DFT results

Crystal, Symmetry, Method, Average volume per atom [A^3/atom]
Ir13Al12Si16, Pm-3m, DFT-PBEsol, 14.9
ThCr2Si2-type Co2SrSi2, -, DFT-r2SCAN, 16.5
LiMgCd2InS5, Pm, r2SCAN+rVV10, 23.6
trigonal In19As14Te7, No. 157, r2SCAN+rVV10, 30.6